Task: estimate the r2SCAN+rVV10 result for a free-standing (110) film of 4 cation layers cut from non-polar orthorhombic (Pbcn) ZrO2 (indexed on a 5.0 × 5.6 × 5.2 Å cell, with 2 H2O taken up on each face per 39 Å² cell) (remark: not checked against measurements; the Pbcn crystal isn't quite a minimum; it may have no barrier to the lower form; sensitive to the arrangement of H; only metastable).
Answer: absolute electrostatic potential energy difference between the vacuum regions on either side of the slab 0.00 eV and change in ionization potential relative to the bare film (from the bulk VBM, averaged over both surfaces) 0.34 eV

Task: estimate the r2SCAN+rVV10 result for a free-standing HfO2 slab (parent phase: polar orthorhombic Pca21, orientation: (100), cation layers: 6) (polar axis c, with 2 NH3 taken up on each face per 25 Å² cell) (remark: not checked against measurements; it may have no barrier to the lower form; sensitive to the arrangement of H; only metastable).
Answer: absolute electrostatic potential energy difference between the vacuum regions on either side of the slab 0.00 eV and change in ionization potential relative to the bare film (from the bulk VBM, averaged over both surfaces) -3.31 eV

Task: estimate the PBEsol on r2SCAN+rVV10 geometries result for a free-standing (110) film of 8 cation layers cut from polar orthorhombic (Pca21) Hf0.5Zr0.5O2 (polar axis c, Hf and Zr in alternate planes, with 3 NH3 taken up on each face per 37 Å² cell) (remark: not checked against measurements; some molecules are loosely bound and turn easily; sensitive to the arrangement of H).
Answer: absolute electrostatic potential energy difference between the vacuum regions on either side of the slab 0.01 eV